Simulation summary

RbNF6 in R-3 | r2SCAN | mean Bader basin volume (Rb): 25.1 Å³ | mean Bader basin volume (N): 3.7 Å³ | mean Bader basin volume (F): 13.2 Å³
Cs3Bi2F9 in P321 | r2SCAN | mean Bader basin volume (Cs): 38.4 Å³ | mean Bader basin volume (Bi): 18.4 Å³ | mean Bader basin volume (F): 18.3 Å³
Nb6CS2 in P2_1/c | r2SCAN | mean Bader basin volume (Nb): 15.6 Å³ | mean Bader basin volume (C): 11.2 Å³ | mean Bader basin volume (S): 16.6 Å³
MnZr(BO3)2 in R-3 | r2SCAN+U | mean Bader basin volume (Mn): 10.1 Å³ | mean Bader basin volume (Zr): 10.0 Å³ | mean Bader basin volume (B): 1.5 Å³ | mean Bader basin volume (O): 13.5 Å³
lithium ytterbium sulfide in R-3m | r2SCAN | mean Bader basin volume (Li): 3.9 Å³ | mean Bader basin volume (Yb): 14.0 Å³ | mean Bader basin volume (S): 30.4 Å³
CaYCu4 in Imm2 | r2SCAN | mean Bader basin volume (Ca): 13.4 Å³ | mean Bader basin volume (Y): 16.4 Å³ | mean Bader basin volume (Cu): 19.4 Å³
Mn2Co2NiRhGa2 in P-4m2 | r2SCAN | mean Bader basin volume (Mn): 10.4 Å³ | mean Bader basin volume (Co): 12.2 Å³ | mean Bader basin volume (Ni): 12.8 Å³ | mean Bader basin volume (Rh): 16.6 Å³ | mean Bader basin volume (Ga): 11.8 Å³
K2MnBr6 in P21/c | r2SCAN+U+rVV10 | mean Bader basin volume (K): 21.6 Å³ | mean Bader basin volume (Mn): 9.7 Å³ | mean Bader basin volume (Br): 35.0 Å³